{"compound": "LaInSe3", "space_group": "P21/m", "system": "on the lattice of YInSe3", "method": "hybrid DFT (HSE06)", "theoretical E_g^dir [eV]": 2.464}
{"compound": "W2S5O", "space_group": "C2/m, no. 12", "method": "hybrid DFT (HSE06)", "remark": "doubtful: it relaxed to a cell whose proportions differ from the given one's by over 8%", "E_f [eV/atom]": -0.36}
{"compound": "Hf3ZrCN3", "space_group": "Pm-3m, no. 221", "system": "+1.6% equibiaxial strain in (110)", "method": "DFT-PBEsol", "lowest optical-branch frequency at the BZ center (negative for an imaginary mode) [1/cm]": 144.2}
{"compound": "Zr2TiRh", "space_group": "P4/mmm, no. 123", "method": "DFT (LDA)", "density of electronic states g(E) within roughly 0.2 eV on either side of the Fermi level [states/eV per atom]": 1.349, "Fermi-surface average of v_F [10⁵ m/s]": 2.576}